Simulation summary

bare Mo(110) versus α-cristobalite SiO2(101) with 4.9 Cl per nm², initial uptake of MoOCl4 with no inhibitor, 10 Pa precursor partial pressure | transition-state theory on rev-vdW-DF2//r2SCAN+rVV10 (no better than guessing on published processes) (remark: this method missed its lab check on sticking probabilities; first steps on ideal surfaces, not a film's selectivity; the limits are for a further step that takes 1 s or no time; this approach missed its lab check on selectivity; uptake on Mo(110) may be too high) | lower limit of log10 of the uptake rate on Mo(110) over that on chlorinated cristobalite (250 °C): 15.2 | lower limit of log10 of the uptake rate on Mo(110) over that on chlorinated cristobalite (400 °C): 13.0 | lower limit of log10 of the uptake rate on Mo(110) over that on chlorinated cristobalite (550 °C): 11.5 | upper limit of log10 of the uptake rate on Mo(110) over that on chlorinated cristobalite (250 °C): 17.2 | upper limit of log10 of the uptake rate on Mo(110) over that on chlorinated cristobalite (400 °C): 17.3 | upper limit of log10 of the uptake rate on Mo(110) over that on chlorinated cristobalite (550 °C): 17.3